compound	case	functional	remark	shortest Y–O bond length (central atom to ligand) [Å]	max. central atom-ligand distance d(Y-O) [Å]	smallest O–Y–O valence angle [degrees]	widest angle at yttrium between two Y–O bonds [degrees]
gaseous Y(OAc)3⁻	doublet, anion of: tris(acetato)yttrium	ωB97X-D3(BJ)	the ion is at best metastable	2.335	2.376	56	162